First-principles data

* monoclinic Pb₂Si₃O₈ (space group C2/m, No. 12): r²SCANh theoretical band gap 4.37 eV